formula & case & method & remark & thermodynamic threshold (T = 0 K) [eV] \\
\hline
gas-phase dissociative ionization e⁻ + SeCl(OtBu) → Se(OtBu)⁺ + Cl + 2 e⁻ & - & r2SCAN-D4//ωB97X-D3(BJ) & not checked against measurements & 10.74 \\
gas-phase dissociative ionization e⁻ + LaH(OEt)2 → La(OEt)2 + H⁺ + 2 e⁻ & - & CCSD(T)//ωB97X-D3(BJ) & not checked against measurements & 16.36 \\
the gas-phase dissociative electron attachment e⁻ + MgCp(iPr) → Mg(iPr) + Cp⁻ & - & r2SCAN-D4//ωB97X-D3(BJ) & not checked against measurements & 1.72 \\
gas-phase ion-pair formation e⁻ + SePh2 → SePh⁻ + Ph⁺ + e⁻ & - & ωB97M-V//ωB97X-D3(BJ) & not checked against measurements & 8.95 \\
gas-phase ion-pair formation e⁻ + GeEtCl3 → GeEtCl2⁺ + Cl⁻ + e⁻ & - & CCSD(T)//ωB97X-D3(BJ) & not checked against measurements & 8.06 \\
gas-phase dissociative ionization e⁻ + Si(NMe2)(OMe) → Si(OMe) + NMe2⁺ (rearranged) + 2 e⁻ & - & B2GP-PLYP-D3(BJ)//ωB97X-D3(BJ) & not checked against measurements & 9.68 \\
gas-phase dissociative ionization e⁻ + LaEt2(OH) → LaEt2⁺ + OH + 2 e⁻ & - & B2GP-PLYP-D3(BJ)//ωB97X-D3(BJ) & not checked against measurements & 10.00 \\
the gas-phase ion-pair formation e⁻ + Cu(thd)2 → Cu(thd)⁺ + thd⁻ + e⁻ & thd: 2,2,6,6-tetramethyl-3,5-heptanedionato & r2SCAN-D4//ωB97X-D3(BJ) & not checked against measurements & 7.82 \\
gas-phase dissociative ionization e⁻ + Cr(CO)4(NCMe) → Cr(CO)3(NCMe)⁺ (rearranged) + CO + 2 e⁻ & NCMe: acetonitrile & PBE0-D3(BJ)//ωB97X-D3(BJ) & not checked against measurements; a ground state's spin is unsure & 7.49 \\
gas-phase ion-pair formation e⁻ + Co(acac)(C4H6) → Co(C4H6)⁺ + acac⁻ + e⁻ & acac: acetylacetonato, ligand: butadiene & PBE0-D3(BJ)//ωB97X-D3(BJ) & not checked against measurements & 7.98 \\
gas-phase dissociative electron attachment e⁻ + Hf(OMe)4(PMe3) → Hf(OMe)4⁻ + PMe3 & - & r2SCAN-D4//ωB97X-D3(BJ) & not checked against measurements & 1.12 \\
gas-phase dissociative ionization e⁻ + Pt(CO)3(CNMe) → Pt(CO)3 + CNMe⁺ + 2 e⁻ & CNMe: methyl isocyanide & ωB97M-V//ωB97X-D3(BJ) & not checked against measurements & 12.22 \\
gas-phase dissociative electron attachment e⁻ + TiCl3(hmds) → TiCl2(hmds) + Cl⁻ & hmds: bis(trimethylsilyl)amido & B2GP-PLYP-D3(BJ)//ωB97X-D3(BJ) & not checked against measurements & 0.66 \\
the gas-phase dissociative electron attachment e⁻ + PtCl2(tmeda) → PtCl(tmeda) + Cl⁻ & tmeda: tetramethylethylenediamine & ωB97M-V//ωB97X-D3(BJ) & not checked against measurements & 0.45 \\
gas-phase ion-pair formation e⁻ + SbH2(NHtBu) → SbH(NHtBu)⁺ + H⁻ + e⁻ & - & B2GP-PLYP-D3(BJ)//ωB97X-D3(BJ) & not checked against measurements & 8.65 \\
the gas-phase dissociative ionization e⁻ + Hf(NHtBu)(OMe)3 → Hf(OMe)3⁺ + NHtBu + 2 e⁻ & - & ωB97M-V//ωB97X-D3(BJ) & not checked against measurements & 10.29 \\
gas-phase dissociative ionization e⁻ + LaH(NEtMe)2 → LaH(NEtMe)⁺ (rearranged) + NEtMe + 2 e⁻ & - & r2SCAN-D4//ωB97X-D3(BJ) & not checked against measurements & 8.27 \\
gas-phase ion-pair formation e⁻ + c-C4H3F5 → C4H3F4⁺ (SMILES F[C]1CC(F)C1(F)F) + F⁻ + e⁻ & parent molecule: 1,1,2,2,3-pentafluorocyclobutane & CCSD(T)//ωB97X-D3(BJ) & not checked against measurements & 10.33 \\
gas-phase dissociative electron attachment e⁻ + BMe2(NHtBu) → BMe(NHtBu)⁻ + CH3 & - & CCSD(T)//ωB97X-D3(BJ) & not checked against measurements & 4.13 \\
gas-phase dissociative ionization e⁻ + NbF5(NMe3) → NbF4(NMe3)⁺ + F + 2 e⁻ & - & PBE0-D3(BJ)//ωB97X-D3(BJ) & not checked against measurements & 12.03 \\
the gas-phase dissociative ionization e⁻ + V(NCO)4 → V(NCO)3⁺ + NCO + 2 e⁻ & - & B2GP-PLYP-D3(BJ)//ωB97X-D3(BJ) & not checked against measurements & 11.77 \\
gas-phase dissociative ionization e⁻ + Ga(OH)(Me-amd)2 → Ga(Me-amd)2⁺ + OH + 2 e⁻ & Me-amd: N,N'-dimethylacetamidinato & B2GP-PLYP-D3(BJ)//ωB97X-D3(BJ) & not checked against measurements & 8.73 \\
gas-phase dissociative electron attachment e⁻ + Mg(OH)(dmap) → Mg(dmap) + OH⁻ & dmap: 1-dimethylamino-2-propoxo & PBE0-D3(BJ)//ωB97X-D3(BJ) & not checked against measurements & 3.10 \\
gas-phase dissociative electron attachment e⁻ + AlCl2(NEt2) → AlCl2⁻ + NEt2 & - & CCSD(T)//ωB97X-D3(BJ) & not checked against measurements & 1.70 \\